DFT results

- Zn₂BC₂ in I4/mmm: HSE12 theoretical bandgap 0.0 eV
- zinc hexafluorostannate in R3̄, +1.5% biaxial strain in the (0001) plane: DFT-LDA theoretical min. direct gap 3.740 eV